DFT results

HSE06 + one-dimensional multiphonon theory gives the (V$_{Zn}$ + N$_{O}$) complex in ZnO (μ$_{tot}$(q = -1) = 2 μB, μ$_{tot}$(q = -2) = 1 μB) (remark: one charge is never the lowest (negative U); the carrier changes its orbital on the way; from an extrapolated curve; other routes probably dominate; depends on where the coupling is taken; such values missed their lab check badly, and real capture can be far faster) a direct NMP hole capture cross section, 300 K, charge state -2 of 8.7e-17 cm², a direct NMP hole capture cross section, 150 K, charge state -2 of 5.6e-17 cm², a direct NMP hole capture cross section, 450 K, charge state -2 of 1.7e-16 cm², a C$_p$ (300 K, direct multiphonon capture, defect charge q = -2 before capture) of 7.8e-10 cm³/s and an E$_a$ of the hole-capture cross-section σ$_p$(T) around 300 K (initial charge state q = -2) of 0.04 eV.